Relaxed structures from a DFT study of Ta(NtBu)(NEt2)3 adsorbed on bare AlN(10-10)

They can include metastable forms and reference structures, such as a clean host or a free molecule. Learned potentials proposed many of the starting structures, and made any amorphous part.

A slab (Al88C16H39N92Ta), relaxed in r2SCAN+rVV10 with the first 88 atoms held:
236
Lattice="13.624 0 0 -4.8548 12.4616 0 0 0 33" pbc="T T F"
N 3.315 0.979 5
N 9.066 2.111 5
N 1.194 3.244 5
N 6.945 4.377 5
N -0.928 5.51 5
N 4.824 6.643 5
N 10.575 7.776 5
N 2.703 8.909 5
N 8.454 10.042 5
N 0.581 11.175 5
N 6.333 12.307 5
Al 12.464 1.041 5.201
Al 4.592 2.174 5.201
Al 10.343 3.307 5.201
Al 2.47 4.44 5.201
Al 8.222 5.573 5.201
Al 0.349 6.705 5.201
Al 6.101 7.838 5.201
Al -1.772 8.971 5.201
Al 3.979 10.104 5.201
Al -3.893 11.237 5.201
Al 1.858 12.37 5.201
N 0.442 0.414 5.84
Al 9.7 0.579 5.763
N 6.193 1.547 5.84
Al 1.828 1.712 5.763
N 11.944 2.68 5.84
Al 7.579 2.845 5.763
N 4.072 3.813 5.84
Al -0.294 3.978 5.763
N 9.823 4.946 5.84
Al 5.458 5.111 5.763
N 1.95 6.079 5.84
Al -2.415 6.244 5.763
N 7.702 7.212 5.84
Al 3.337 7.377 5.763
N -0.171 8.345 5.84
Al 9.088 8.509 5.763
N 5.581 9.477 5.84
Al 1.215 9.642 5.763
N -2.292 10.61 5.84
Al 6.967 10.775 5.763
N 3.459 11.743 5.84
Al -0.906 11.908 5.763
N 10.11 0.962 7.64
N 2.237 2.095 7.64
N 7.988 3.228 7.64
N 0.116 4.361 7.64
N 5.867 5.494 7.64
N -2.006 6.627 7.64
N 3.746 7.759 7.64
N 9.497 8.892 7.64
N 1.625 10.025 7.64
N 7.376 11.158 7.64
N -0.497 12.291 7.64
Al 5.735 1.119 7.68
Al 11.487 2.252 7.68
Al 3.614 3.384 7.68
Al 9.365 4.517 7.68
Al 1.493 5.65 7.68
Al 7.244 6.783 7.68
Al -0.628 7.916 7.68
Al 5.123 9.049 7.68
Al -2.75 10.182 7.68
Al 3.002 11.315 7.68
Al 8.753 12.447 7.68
N 7.236 0.398 8.535
Al 2.873 0.565 8.512
N 12.988 1.531 8.535
Al 8.625 1.698 8.512
N 5.115 2.664 8.535
Al 0.752 2.831 8.512
N 10.866 3.797 8.535
Al 6.503 3.964 8.512
N 2.994 4.929 8.535
Al -1.369 5.096 8.512
N 8.745 6.062 8.535
Al 4.382 6.229 8.512
N 0.872 7.195 8.535
Al 10.133 7.362 8.512
N 6.624 8.328 8.535
Al 2.261 8.495 8.512
N -1.249 9.461 8.535
Al 8.012 9.628 8.512
N 4.503 10.594 8.535
Al 0.14 10.761 8.512
N -3.37 11.727 8.535
Al 5.891 11.894 8.512
N 3.305 0.961 10.32
Al 12.556 1.13 10.34
N 9.049 2.096 10.326
Al 4.694 2.265 10.345
N 1.177 3.232 10.319
Al 10.436 3.396 10.341
N 6.919 4.373 10.334
Al 2.571 4.53 10.343
N -0.947 5.5 10.32
N 4.809 6.628 10.32
Al 0.446 6.798 10.342
N 10.544 7.768 10.331
Al 6.187 7.922 10.336
N 2.697 8.885 10.33
Al -1.681 9.059 10.344
N 8.443 10.03 10.313
N 0.573 11.157 10.324
Al -3.797 11.325 10.338
N 6.318 12.285 10.325
Al 1.961 12.457 10.349
Al 8.308 5.67 10.35
Al 4.08 10.186 10.35
N 0.424 0.4 11.199
Al 9.677 0.551 11.178
N 6.179 1.524 11.22
Al 1.804 1.689 11.165
N 11.92 2.661 11.215
Al 7.545 2.825 11.178
N 4.055 3.79 11.206
Al -0.325 3.952 11.169
N 9.8 4.928 11.208
Al 5.411 5.099 11.217
N 1.929 6.061 11.199
Al 11.174 6.221 11.17
N 7.665 7.212 11.235
Al 3.322 7.332 11.209
N -0.193 8.33 11.213
Al 9.046 8.505 11.204
N 5.575 9.447 11.237
Al 1.195 9.609 11.176
N -2.313 10.591 11.216
Al 6.957 10.74 11.189
N 3.449 11.717 11.23
Al -0.93 11.878 11.172
N 10.133 0.98 13.025
N 2.261 2.112 12.997
N 8.003 3.248 13.022
N 0.128 4.381 13.001
N 5.864 5.527 13.049
N -1.993 6.649 13.009
N 3.778 7.766 13.031
N 9.484 8.924 13.037
N 1.651 10.038 13.026
N 7.398 11.155 12.991
N -0.472 12.303 13.014
Al 0.01 0.015 13.05
Al 5.766 1.144 13.097
Al 11.518 2.285 13.092
Al 3.643 3.429 13.076
Al 9.392 4.544 13.073
Al 1.538 5.67 13.059
Al 7.26 6.789 13.072
Al -0.602 7.94 13.085
Al 5.133 9.068 13.069
Al -2.73 10.204 13.085
Al 3.039 11.333 13.105
Al 2.779 0.479 13.631
Al 0.669 2.75 13.637
Al -1.464 5.013 13.643
Al 10.031 7.286 13.635
Al 2.17 8.386 13.645
Al 0.043 10.662 13.648
Al 5.822 11.804 13.647
Al 8.528 1.61 13.656
Al 6.394 3.883 13.657
N 13.014 1.549 13.844
N 3.003 4.941 13.822
N 8.756 6.085 13.815
N 0.882 7.198 13.834
N -3.359 11.75 13.839
N 7.258 0.405 13.871
N 5.125 2.673 13.854
N 10.878 3.819 13.861
Al 4.313 6.183 13.939
N -1.241 9.473 13.86
Al 7.996 9.642 13.907
N 4.542 10.599 13.88
N 6.626 8.33 14
H 7.955 12.028 15.354
H 8.306 4.685 15.837
H 2.082 5.68 15.775
N 4.732 6.665 15.818
N 8.024 9.953 15.83
H 10.153 6.262 15.865
H 3.171 8.075 15.852
H 9.865 8.963 15.879
H 6.411 11.293 15.866
H 5.984 5.005 16.027
H -3.639 10.692 16.038
H 4.269 4.617 16.131
Ta 6.536 8.182 16.111
C 7.498 11.33 16.064
H 4.36 10.102 16.185
C 5.03 5.342 16.446
C 9.406 9.826 16.374
C 3.488 7.205 16.454
C 2.297 6.272 16.66
C 8.35 4.683 16.928
C 10.096 6.416 16.946
H 1.422 6.885 16.884
N 7.699 7.067 16.876
H 9.16 4.015 17.231
H 10.412 7.42 17.209
C 4.452 10.029 17.278
H 12.031 0.487 17.405
H 7.423 4.306 17.354
H 10.784 5.707 17.411
C 8.661 6.111 17.407
H 3.756 7.627 17.421
C 7.702 11.991 17.419
H 5.225 12.077 17.42
H 2.46 5.597 17.5
N 5.597 9.155 17.589
H 3.53 9.55 17.628
H 3.489 11.9 17.616
H 8.755 12.218 17.575
C 4.453 11.444 17.849
C 9.55 9.623 17.878
C 5.144 5.335 17.962
H -3.054 9.297 18.096
H 8.863 8.855 18.226
H 5.457 4.345 18.301
H 5.875 6.066 18.301
H 7.33 11.398 18.252
H 4.191 5.55 18.444
H 9.377 10.526 18.453
C 8.635 6.139 18.944
H 4.573 11.455 18.934
C 5.892 9.044 19.018
H 6.716 8.338 19.128
H 9.328 5.392 19.339
H 7.64 5.91 19.326
H 8.939 7.114 19.328
H 6.256 10.008 19.401
H 4.344 7.62 19.57
C 4.719 8.594 19.885
H 3.891 9.304 19.859
H 5.047 8.509 20.923

A slab (Al88C16H39N92Ta), relaxed in r2SCAN+rVV10 with the first 88 atoms held:
236
Lattice="13.624 0 0 -4.8548 12.4616 0 0 0 33" pbc="T T F"
N 3.315 0.979 5
N 9.066 2.111 5
N 1.194 3.244 5
N 6.945 4.377 5
N -0.928 5.51 5
N 4.824 6.643 5
N 10.575 7.776 5
N 2.703 8.909 5
N 8.454 10.042 5
N 0.581 11.175 5
N 6.333 12.307 5
Al 12.464 1.041 5.201
Al 4.592 2.174 5.201
Al 10.343 3.307 5.201
Al 2.47 4.44 5.201
Al 8.222 5.573 5.201
Al 0.349 6.705 5.201
Al 6.101 7.838 5.201
Al -1.772 8.971 5.201
Al 3.979 10.104 5.201
Al -3.893 11.237 5.201
Al 1.858 12.37 5.201
N 0.442 0.414 5.84
Al 9.7 0.579 5.763
N 6.193 1.547 5.84
Al 1.828 1.712 5.763
N 11.944 2.68 5.84
Al 7.579 2.845 5.763
N 4.072 3.813 5.84
Al -0.294 3.978 5.763
N 9.823 4.946 5.84
Al 5.458 5.111 5.763
N 1.95 6.079 5.84
Al -2.415 6.244 5.763
N 7.702 7.212 5.84
Al 3.337 7.377 5.763
N -0.171 8.345 5.84
Al 9.088 8.509 5.763
N 5.581 9.477 5.84
Al 1.215 9.642 5.763
N -2.292 10.61 5.84
Al 6.967 10.775 5.763
N 3.459 11.743 5.84
Al -0.906 11.908 5.763
N 10.11 0.962 7.64
N 2.237 2.095 7.64
N 7.988 3.228 7.64
N 0.116 4.361 7.64
N 5.867 5.494 7.64
N -2.006 6.627 7.64
N 3.746 7.759 7.64
N 9.497 8.892 7.64
N 1.625 10.025 7.64
N 7.376 11.158 7.64
N -0.497 12.291 7.64
Al 5.735 1.119 7.68
Al 11.487 2.252 7.68
Al 3.614 3.384 7.68
Al 9.365 4.517 7.68
Al 1.493 5.65 7.68
Al 7.244 6.783 7.68
Al -0.628 7.916 7.68
Al 5.123 9.049 7.68
Al -2.75 10.182 7.68
Al 3.002 11.315 7.68
Al 8.753 12.447 7.68
N 7.236 0.398 8.535
Al 2.873 0.565 8.512
N 12.988 1.531 8.535
Al 8.625 1.698 8.512
N 5.115 2.664 8.535
Al 0.752 2.831 8.512
N 10.866 3.797 8.535
Al 6.503 3.964 8.512
N 2.994 4.929 8.535
Al -1.369 5.096 8.512
N 8.745 6.062 8.535
Al 4.382 6.229 8.512
N 0.872 7.195 8.535
Al 10.133 7.362 8.512
N 6.624 8.328 8.535
Al 2.261 8.495 8.512
N -1.249 9.461 8.535
Al 8.012 9.628 8.512
N 4.503 10.594 8.535
Al 0.14 10.761 8.512
N -3.37 11.727 8.535
Al 5.891 11.894 8.512
Al 6.809 0 10.341
N 3.288 0.97 10.327
N 9.053 2.098 10.315
Al 4.688 2.261 10.345
N 1.165 3.234 10.326
Al 10.434 3.388 10.338
N 6.941 4.353 10.327
Al 2.56 4.524 10.338
N -0.938 5.496 10.311
Al 8.327 5.652 10.35
N 4.818 6.624 10.323
Al 0.442 6.793 10.335
N 10.562 7.752 10.328
Al 6.206 7.924 10.344
N 2.692 8.895 10.32
Al -1.68 9.061 10.342
N 8.437 10.029 10.327
Al 4.081 10.2 10.347
N 0.562 11.163 10.319
Al -3.802 11.333 10.348
N 6.307 12.302 10.332
Al 12.549 1.138 10.354
N 0.411 0.398 11.225
Al 9.655 0.57 11.213
N 6.171 1.526 11.211
Al 1.783 1.694 11.187
N 11.907 2.677 11.244
Al 7.566 2.798 11.201
N 4.049 3.797 11.21
Al -0.332 3.966 11.202
N 9.823 4.915 11.237
Al 5.439 5.075 11.171
N 1.932 6.062 11.202
Al -2.418 6.207 11.192
N 7.693 7.185 11.227
Al 3.313 7.347 11.163
N -0.19 8.327 11.204
Al 9.064 8.484 11.173
N 5.572 9.453 11.21
Al 1.188 9.62 11.166
N -2.317 10.592 11.219
Al 6.934 10.759 11.181
N 3.436 11.727 11.206
Al -0.939 11.885 11.172
N 10.11 0.994 13.035
N 2.232 2.123 13.028
N 8.021 3.234 13.011
N 0.106 4.382 13.007
N 5.899 5.5 13.024
N -1.976 6.616 13.009
N 3.773 7.767 13.001
N 9.517 8.912 13.019
N 1.641 10.047 12.999
N 7.384 11.179 13.034
N -0.484 12.308 13.009
Al -0.001 0.024 13.104
Al 5.784 1.132 13.082
Al 11.505 2.259 13.089
Al 3.635 3.402 13.073
Al 9.386 4.529 13.066
Al 1.509 5.675 13.054
Al 7.283 6.799 13.098
Al -0.601 7.94 13.061
Al 5.155 9.067 13.074
Al -2.722 10.216 13.096
Al 3.022 11.367 13.075
Al 2.774 0.484 13.644
Al 6.414 3.844 13.637
Al 4.288 6.13 13.632
Al 10.067 7.276 13.63
Al 2.174 8.412 13.623
Al 0.045 10.673 13.642
Al 0.642 2.77 13.716
Al 7.912 9.538 13.65
Al 5.774 11.818 13.668
N 5.113 2.665 13.836
N 3.002 4.946 13.841
N 0.895 7.215 13.837
N 4.503 10.589 13.81
N 7.26 0.42 13.866
N 12.985 1.552 13.872
Al 8.579 1.662 13.919
Al -1.374 5.079 13.894
N 8.792 6.067 13.871
N 6.643 8.331 13.868
N -1.231 9.47 13.853
N -3.359 11.748 13.867
N 10.863 3.798 14.028
H 1.558 3.968 15.156
H 6.825 2.33 15.495
H -1.01 7.393 15.506
H 4.879 11.817 15.581
H 7.609 3.928 15.698
N 8.933 2.283 15.801
H 0.105 2.949 15.813
N -1.208 5.294 15.808
H 11.013 0.641 15.9
H -2.636 6.831 15.941
C 0.839 3.753 15.973
H 8.579 5.775 16.01
C 7.58 2.889 16.067
H 0.788 5.89 16.1
Ta 10.682 3.755 16.194
C -1.563 6.706 16.153
C 10.132 0.109 16.278
C 0.144 5.049 16.386
H 8.064 0.522 16.576
C 9.013 1.065 16.661
H 1.495 3.391 16.766
H 0.27 1.193 16.897
H 7.899 7.789 17.048
C 8.632 5.789 17.105
H 5.604 11.987 17.14
H 12.602 0.063 17.241
H 9.651 7.723 17.24
N 11.655 2.733 17.284
C 7.065 2.91 17.496
H 6.151 3.508 17.521
N 9.729 4.9 17.527
H 0.054 5.048 17.473
H 7.68 5.389 17.476
C 8.714 7.25 17.537
C -1.295 7.14 17.587
C 13.227 0.837 17.68
H 9.13 1.377 17.7
H -0.23 7.314 17.747
H 6.807 1.91 17.842
H -1.805 8.086 17.775
H 7.785 3.343 18.179
C 12.388 1.974 18.284
H -1.638 6.41 18.316
H 0.209 0.376 18.463
H 0.53 3.257 18.471
H 8.601 7.382 18.615
H 10.713 0.68 18.829
C 10.027 5.007 18.961
C -0.295 2.897 19.08
H 10.936 4.44 19.149
H 10.252 6.053 19.192
C 11.395 1.384 19.299
H -0.83 3.758 19.481
H 7.986 5.04 19.746
H 10.808 2.178 19.764
H 0.13 2.341 19.919
H 8.79 3.47 19.892
C 8.943 4.549 19.93
H 11.941 0.854 20.083
H 9.252 4.804 20.947

A slab (Al88C16H39N92Ta), relaxed in r2SCAN+rVV10 with the first 88 atoms held:
236
Lattice="13.624 0 0 -4.8548 12.4616 0 0 0 33" pbc="T T F"
N 3.315 0.979 5
N 9.066 2.111 5
N 1.194 3.244 5
N 6.945 4.377 5
N -0.928 5.51 5
N 4.824 6.643 5
N 10.575 7.776 5
N 2.703 8.909 5
N 8.454 10.042 5
N 0.581 11.175 5
N 6.333 12.307 5
Al 12.464 1.041 5.201
Al 4.592 2.174 5.201
Al 10.343 3.307 5.201
Al 2.47 4.44 5.201
Al 8.222 5.573 5.201
Al 0.349 6.705 5.201
Al 6.101 7.838 5.201
Al -1.772 8.971 5.201
Al 3.979 10.104 5.201
Al -3.893 11.237 5.201
Al 1.858 12.37 5.201
N 0.442 0.414 5.84
Al 9.7 0.579 5.763
N 6.193 1.547 5.84
Al 1.828 1.712 5.763
N 11.944 2.68 5.84
Al 7.579 2.845 5.763
N 4.072 3.813 5.84
Al -0.294 3.978 5.763
N 9.823 4.946 5.84
Al 5.458 5.111 5.763
N 1.95 6.079 5.84
Al -2.415 6.244 5.763
N 7.702 7.212 5.84
Al 3.337 7.377 5.763
N -0.171 8.345 5.84
Al 9.088 8.509 5.763
N 5.581 9.477 5.84
Al 1.215 9.642 5.763
N -2.292 10.61 5.84
Al 6.967 10.775 5.763
N 3.459 11.743 5.84
Al -0.906 11.908 5.763
N 10.11 0.962 7.64
N 2.237 2.095 7.64
N 7.988 3.228 7.64
N 0.116 4.361 7.64
N 5.867 5.494 7.64
N -2.006 6.627 7.64
N 3.746 7.759 7.64
N 9.497 8.892 7.64
N 1.625 10.025 7.64
N 7.376 11.158 7.64
N -0.497 12.291 7.64
Al 5.735 1.119 7.68
Al 11.487 2.252 7.68
Al 3.614 3.384 7.68
Al 9.365 4.517 7.68
Al 1.493 5.65 7.68
Al 7.244 6.783 7.68
Al -0.628 7.916 7.68
Al 5.123 9.049 7.68
Al -2.75 10.182 7.68
Al 3.002 11.315 7.68
Al 8.753 12.447 7.68
N 7.236 0.398 8.535
Al 2.873 0.565 8.512
N 12.988 1.531 8.535
Al 8.625 1.698 8.512
N 5.115 2.664 8.535
Al 0.752 2.831 8.512
N 10.866 3.797 8.535
Al 6.503 3.964 8.512
N 2.994 4.929 8.535
Al -1.369 5.096 8.512
N 8.745 6.062 8.535
Al 4.382 6.229 8.512
N 0.872 7.195 8.535
Al 10.133 7.362 8.512
N 6.624 8.328 8.535
Al 2.261 8.495 8.512
N -1.249 9.461 8.535
Al 8.012 9.628 8.512
N 4.503 10.594 8.535
Al 0.14 10.761 8.512
N -3.37 11.727 8.535
Al 5.891 11.894 8.512
Al 6.807 0.002 10.334
N 3.302 0.955 10.328
Al 12.574 1.117 10.35
N 9.053 2.095 10.321
Al 4.678 2.272 10.341
N 1.184 3.229 10.319
Al 10.442 3.394 10.343
N 6.917 4.371 10.32
N -0.953 5.498 10.318
Al 8.312 5.667 10.342
N 4.782 6.641 10.338
Al 0.436 6.791 10.333
N 10.56 7.766 10.316
N 2.683 8.9 10.313
Al -1.686 9.059 10.333
N 8.455 10.011 10.338
Al 4.076 10.187 10.333
N 0.568 11.165 10.313
N 6.334 12.278 10.327
Al 2.56 4.546 10.355
Al 6.192 7.928 10.35
Al -3.783 11.309 10.368
N 0.438 0.384 11.239
Al 9.684 0.547 11.16
N 6.169 1.539 11.199
Al 1.806 1.685 11.175
N 11.933 2.653 11.209
Al 7.551 2.83 11.164
N 4.04 3.8 11.226
Al -0.321 3.951 11.159
N 9.793 4.918 11.2
Al 5.416 5.096 11.179
N 1.906 6.077 11.245
Al 11.151 6.218 11.177
N 7.681 7.193 11.21
Al 3.28 7.38 11.219
N -0.187 8.34 11.194
Al 9.081 8.466 11.233
N 5.55 9.458 11.218
Al 1.202 9.63 11.184
Al 6.952 10.726 11.192
N 3.448 11.728 11.187
Al -0.917 11.875 11.188
N -2.283 10.568 11.278
N 10.149 0.969 12.998
N 2.262 2.116 13.019
N 8.001 3.26 12.998
N 0.131 4.368 12.987
N 5.857 5.519 13.015
N -2.003 6.636 12.972
Al -0.621 7.908 12.967
N 1.631 10.053 12.973
N 7.418 11.149 13.044
Al 3.04 11.332 13.028
N -0.469 12.302 13.022
Al 5.767 1.171 13.051
Al 11.524 2.27 13.08
Al 3.634 3.433 13.106
Al 9.383 4.575 13.079
Al 1.484 5.702 13.114
Al 7.281 6.8 13.075
N 3.665 7.802 13.068
N 9.548 8.89 13.068
Al 5.11 9.058 13.089
Al -4.822 12.447 13.121
Al -2.694 10.17 13.16
Al 8.557 1.631 13.61
Al 0.653 2.738 13.633
Al 6.406 3.89 13.648
Al -1.485 4.995 13.597
Al 5.806 11.79 13.636
Al 2.794 0.484 13.653
Al 4.26 6.171 13.659
Al 7.922 9.492 13.704
N 7.279 0.434 13.78
N 10.864 3.796 13.835
N 8.761 6.091 13.847
N 6.599 8.319 13.822
N 4.511 10.616 13.849
Al 0.124 10.722 13.755
N 13.011 1.533 13.869
N 5.129 2.684 13.862
N 2.98 4.964 13.886
N 0.756 7.208 13.948
Al 10.122 7.291 13.924
Al 2.098 8.494 13.902
N -3.312 11.728 13.908
N -1.12 9.4 14.04
H 1.342 11.87 14.925
H -0.622 5.416 15.313
H 8.204 8.2 15.647
N -2.786 7.677 15.74
H -2.972 9.766 15.733
N 1.848 8.946 15.779
H 8.404 10 15.762
C 1.023 11.322 15.845
H 0.915 4.882 15.925
Ta -0.416 8.187 15.937
H 3.862 8.262 15.856
H 3.067 10.675 15.905
H 0.014 10.888 15.925
H -1.005 3.251 16.218
H 10.854 5.622 16.158
H 9.283 6.321 16.241
H 2.616 7.029 16.156
C 8.688 9.017 16.192
C -0.09 5.195 16.255
C -3.408 8.921 16.266
C 2.089 10.323 16.263
C 2.905 8.063 16.373
C 10.326 6.506 16.52
H 0.988 12.176 16.526
C -0.813 4.044 16.946
N -0.035 6.481 16.939
H 8.207 9.023 17.173
H -3.106 9.041 17.302
H 2.12 10.303 17.348
H 11.851 4.352 17.355
N -0.701 9.24 17.36
H -1.191 11.954 17.363
H -2.7 11.098 17.672
H -0.22 3.618 17.754
C 3.195 8.231 17.859
H 2.38 5.833 17.956
C 10.418 6.599 18.032
H 3.687 9.18 18.07
C -1.732 11.357 18.097
H 3.876 7.44 18.177
C 0.293 6.318 18.359
H -2.222 6.92 18.363
H 9.678 7.291 18.438
H 1.436 4.453 18.485
H 10.205 5.619 18.466
H 2.291 8.166 18.462
C -0.935 10.104 18.504
C 1.576 5.524 18.619
H 0.922 11.261 18.554
H 0.379 7.317 18.782
H -0.532 5.819 18.886
H -1.9 11.985 18.976
H -2.723 9.059 19.212
C 0.37 10.561 19.176
H 1.011 9.708 19.403
H 1.903 5.687 19.648
C -1.741 9.351 19.577
H -1.215 8.451 19.9
H 0.136 11.069 20.115
H -1.881 9.997 20.447

A slab (Al88C16H39N92Ta), relaxed in r2SCAN+rVV10 with the first 88 atoms held:
236
Lattice="13.624 0 0 -4.8548 12.4616 0 0 0 33" pbc="T T F"
N 3.315 0.979 5
N 9.066 2.111 5
N 1.194 3.244 5
N 6.945 4.377 5
N -0.928 5.51 5
N 4.824 6.643 5
N 10.575 7.776 5
N 2.703 8.909 5
N 8.454 10.042 5
N 0.581 11.175 5
N 6.333 12.307 5
Al 12.464 1.041 5.201
Al 4.592 2.174 5.201
Al 10.343 3.307 5.201
Al 2.47 4.44 5.201
Al 8.222 5.573 5.201
Al 0.349 6.705 5.201
Al 6.101 7.838 5.201
Al -1.772 8.971 5.201
Al 3.979 10.104 5.201
Al -3.893 11.237 5.201
Al 1.858 12.37 5.201
N 0.442 0.414 5.84
Al 9.7 0.579 5.763
N 6.193 1.547 5.84
Al 1.828 1.712 5.763
N 11.944 2.68 5.84
Al 7.579 2.845 5.763
N 4.072 3.813 5.84
Al -0.294 3.978 5.763
N 9.823 4.946 5.84
Al 5.458 5.111 5.763
N 1.95 6.079 5.84
Al -2.415 6.244 5.763
N 7.702 7.212 5.84
Al 3.337 7.377 5.763
N -0.171 8.345 5.84
Al 9.088 8.509 5.763
N 5.581 9.477 5.84
Al 1.215 9.642 5.763
N -2.292 10.61 5.84
Al 6.967 10.775 5.763
N 3.459 11.743 5.84
Al -0.906 11.908 5.763
N 10.11 0.962 7.64
N 2.237 2.095 7.64
N 7.988 3.228 7.64
N 0.116 4.361 7.64
N 5.867 5.494 7.64
N -2.006 6.627 7.64
N 3.746 7.759 7.64
N 9.497 8.892 7.64
N 1.625 10.025 7.64
N 7.376 11.158 7.64
N -0.497 12.291 7.64
Al 5.735 1.119 7.68
Al 11.487 2.252 7.68
Al 3.614 3.384 7.68
Al 9.365 4.517 7.68
Al 1.493 5.65 7.68
Al 7.244 6.783 7.68
Al -0.628 7.916 7.68
Al 5.123 9.049 7.68
Al -2.75 10.182 7.68
Al 3.002 11.315 7.68
Al 8.753 12.447 7.68
N 7.236 0.398 8.535
Al 2.873 0.565 8.512
N 12.988 1.531 8.535
Al 8.625 1.698 8.512
N 5.115 2.664 8.535
Al 0.752 2.831 8.512
N 10.866 3.797 8.535
Al 6.503 3.964 8.512
N 2.994 4.929 8.535
Al -1.369 5.096 8.512
N 8.745 6.062 8.535
Al 4.382 6.229 8.512
N 0.872 7.195 8.535
Al 10.133 7.362 8.512
N 6.624 8.328 8.535
Al 2.261 8.495 8.512
N -1.249 9.461 8.535
Al 8.012 9.628 8.512
N 4.503 10.594 8.535
Al 0.14 10.761 8.512
N -3.37 11.727 8.535
Al 5.891 11.894 8.512
Al 6.814 0.002 10.344
N 3.3 0.976 10.313
N 9.058 2.092 10.324
Al 4.687 2.27 10.342
N 1.172 3.221 10.337
N 6.926 4.359 10.32
Al 2.553 4.528 10.348
N -0.953 5.501 10.337
Al 8.32 5.656 10.345
N 4.8 6.629 10.321
N 10.564 7.762 10.317
Al 6.194 7.924 10.344
N 2.682 8.897 10.326
Al -1.677 9.049 10.32
N 8.443 10.014 10.319
Al 4.077 10.194 10.347
N 0.566 11.17 10.323
Al -3.809 11.322 10.321
N 6.327 12.289 10.322
Al 12.576 1.126 10.356
Al 10.449 3.398 10.352
Al 0.428 6.799 10.357
N 0.441 0.368 11.246
Al 9.683 0.55 11.18
N 6.174 1.53 11.213
Al 1.814 1.675 11.21
N 11.934 2.65 11.225
Al 7.556 2.818 11.174
N 4.043 3.797 11.214
Al -0.326 3.956 11.203
N 9.804 4.926 11.21
Al 5.428 5.085 11.173
N 1.916 6.065 11.229
Al 11.168 6.232 11.227
N 7.67 7.182 11.206
Al 3.3 7.347 11.173
N -0.204 8.35 11.248
Al 9.053 8.447 11.18
N 5.56 9.456 11.218
Al 1.185 9.629 11.172
N -2.292 10.608 11.158
Al 6.944 10.741 11.172
N 3.442 11.724 11.221
Al -0.925 11.921 11.183
Al -2.743 10.173 12.898
N 10.135 0.962 13.026
N 2.249 2.06 13.032
N 8.013 3.247 13.006
N 5.888 5.522 13.004
N -2.002 6.668 13.044
N 3.76 7.776 13.014
N 9.513 8.897 12.977
N 1.631 10.05 13.019
N 7.399 11.164 13.005
N -0.497 12.327 13.013
Al 5.759 1.155 13.084
Al 11.526 2.265 13.099
Al 3.627 3.394 13.077
N 0.122 4.375 13.057
Al 9.4 4.566 13.084
Al 1.501 5.682 13.106
Al 7.302 6.803 13.091
Al -0.636 7.956 13.111
Al 5.156 9.067 13.093
Al 3.035 11.348 13.095
Al -4.828 12.439 13.105
Al 8.535 1.614 13.65
Al 6.419 3.889 13.636
Al 4.285 6.131 13.638
Al 2.167 8.414 13.646
Al 7.925 9.525 13.634
Al 0.056 10.721 13.644
Al 0.667 2.73 13.693
Al -1.484 5.029 13.722
Al 5.804 11.787 13.669
N 5.137 2.699 13.838
N 10.873 3.792 13.841
N 7.248 0.418 13.865
Al 2.834 0.498 13.913
N 13.017 1.509 13.877
N 3.001 4.942 13.851
N 8.778 6.087 13.854
N 0.873 7.24 13.883
Al 10.079 7.348 13.929
N 6.643 8.335 13.861
N -1.301 9.57 13.922
N 4.512 10.596 13.867
N -3.333 11.594 13.928
H 2.082 3.159 15.342
H -0.586 5.811 15.443
H 11.255 5.384 15.687
N -3.032 8.041 15.699
H -0.944 7.969 15.659
N 2.969 0.488 15.8
Ta -2.686 10.498 15.757
H 0.289 10.838 15.843
H 7.373 12.057 15.805
H 0.904 0.811 15.871
H 6.893 10.316 15.922
H 4.457 1.969 16.008
H 5.042 0.352 16.135
C -1.505 5.951 16.052
C -1.751 7.469 16.188
H 8.575 8.1 16.233
C 1.78 2.72 16.307
H 9.128 5.638 16.271
C 4.21 0.992 16.438
C 1.796 1.189 16.373
H 0.413 9.167 16.374
C 7.099 11.236 16.481
H 0.78 3.078 16.574
C 9.509 7.742 16.679
C 0.168 10.179 16.732
N -4.138 10.765 16.776
H 2.485 3.192 16.993
H -1.258 5.48 17.006
H 6.175 11.502 17.002
C 9.299 6.298 17.123
H -1.641 7.731 17.236
N -1.237 10.251 17.15
H 2.212 10.583 17.187
H 1.7 0.907 17.421
C 8.243 11.013 17.483
H 9.69 8.349 17.567
H 13.276 0.713 17.747
H 10.129 5.925 17.726
C 1.251 10.627 17.704
H 8.407 6.27 17.756
H 7.592 8.956 17.87
C 4.177 1.115 17.955
H 1.103 11.65 18.044
H 5.186 1.316 18.321
H 3.552 1.944 18.288
H 3.81 0.213 18.437
C 7.849 9.858 18.42
C 8.363 12.275 18.356
H 1.308 9.975 18.576
C -1.446 10.229 18.602
H -2.454 10.602 18.784
H -0.349 8.382 19.02
H 6.974 10.155 19.003
H -4.377 12.222 18.996
H 7.482 12.357 18.995
H -2.106 8.204 19.097
H 8.659 9.63 19.116
H -0.758 10.931 19.085
C -1.278 8.881 19.306
H -1.247 9.045 20.386

The free adsorbate (C16H39N4Ta), relaxed in r2SCAN+rVV10:
60
C16H39N4Ta
Ta -0.03 -0.02 -0.205
C 3.625 -1.538 0.327
C 2.252 -2.057 0.771
C 2.015 -3.448 0.169
C 2.208 -2.146 2.301
N 1.233 -1.159 0.312
H 3.674 -1.485 -0.762
H 4.423 -2.198 0.678
H 3.799 -0.538 0.729
H 2.783 -4.151 0.503
H 2.043 -3.396 -0.921
H 1.039 -3.831 0.472
H 1.235 -2.519 2.628
H 2.365 -1.16 2.74
H 2.981 -2.822 2.675
C 2.906 2.36 -0.714
C 2.197 1.502 -1.756
N 0.778 1.301 -1.467
C -0.128 2.073 -2.306
C -0.01 3.586 -2.151
H 2.813 1.896 0.271
H 2.471 3.359 -0.657
H 3.969 2.457 -0.948
H 2.69 0.528 -1.802
H 2.304 1.955 -2.75
H -1.16 1.776 -2.072
H 0.019 1.805 -3.364
H -0.176 3.887 -1.115
H 0.979 3.935 -2.449
H -0.744 4.092 -2.783
C -3.19 -0.351 -2.717
C -2.768 -0.474 -1.255
N -1.469 -1.109 -1.063
C -1.47 -2.553 -1.269
C -1.986 -3.328 -0.06
H -3.298 -1.331 -3.183
H -2.445 0.208 -3.286
H -4.15 0.162 -2.799
H -3.546 -1.009 -0.691
H -2.738 0.53 -0.809
H -2.07 -2.807 -2.152
H -0.448 -2.867 -1.486
H -3.008 -3.041 0.196
H -1.981 -4.403 -0.254
H -1.35 -3.128 0.805
C -2.177 -0.302 3.065
C -0.839 0.368 2.765
N -0.768 0.899 1.41
C -1.375 2.215 1.253
C -0.494 3.351 1.762
H -2.205 -0.678 4.091
H -2.337 -1.14 2.383
H -3.009 0.394 2.943
H -0.035 -0.36 2.89
H -0.654 1.166 3.496
H -1.588 2.39 0.189
H -2.354 2.245 1.753
H -0.98 4.319 1.614
H -0.284 3.243 2.826
H 0.458 3.351 1.228
